Computed values

We ran GFN1-xTB (tight binding) on wurtzite SiGe in P63mc and found that its E − E(Cm) is 14.77 meV atom⁻¹.
When 3C-SiC in F-43m is calculated with PBE, the E − E(Cm) is -713.2 meV atom⁻¹.
We ran PBEsol on trigonal ZnMgO2 in P3m1 (remark: doubtful: it includes the strain energy of another functional's geometry) and found that its E − E(Cm) is -0.28 meV atom⁻¹.